Calculated properties

crystal & system & method & remark & result \\
\hline
a 2-atom Ti cluster on Ru(0001), with a full layer of H in fcc hollows & lowest form found, including any reaction with the surface & PBEsol & the same calculation in r2SCAN+rVV10 missed its lab check; it reacts with the surface, and a lower structure may well be missing & island binding energy per atom with respect to well-separated adatoms (> 0 if bound) 0.36 eV; formation energy per metal atom (reference: bulk metal) -0.28 eV; Eb/n relative to isolated gas-phase atoms (positive = bound) 6.11 eV \\
Au2 cluster adsorbed on monolayer MoS2 & most stable configuration found, no reaction with the surface & r2SCAN+rVV10 & this method missed its lab check & island binding energy per atom with respect to well-separated adatoms (> 0 if bound) 0.96 eV; single-atom removal energy, referenced to an isolated adatom on the surface 1.92 eV; formation energy per metal atom (reference: bulk metal) 1.82 eV; Eb/n relative to isolated gas-phase atoms (positive = bound) 2.00 eV \\